Calculated properties

compound  symmetry  system  functional  remark  result
θ-Al2O3  C2/m  Ga on Al's site next to Mg on Al's site, charge 0, spin 1/2, on the Al site with 4 O at a mean 1.77 Å and the Al site with 6 O at a mean 1.93 Å, about C1 symmetry  PBEsol on HSE06 geometries  HSE06, which gave the structure, may spread the hole too far  total net spin on aluminum atoms -0.01 electrons; total net spin on gallium atoms 0.00 electrons; total net spin on magnesium atoms 0.00 electrons; total net spin on oxygen atoms 1.01 electrons
2H-AlN  -  Ga_Al-Va_Al complex, -1 charge state, S = 1, near-C1 symmetry  DD-PBE0 on HSE06 geometries  -  total net spin on aluminum atoms 0.01 electrons; total net spin on gallium atoms 0.00 electrons; total net spin on nitrogen atoms 1.99 electrons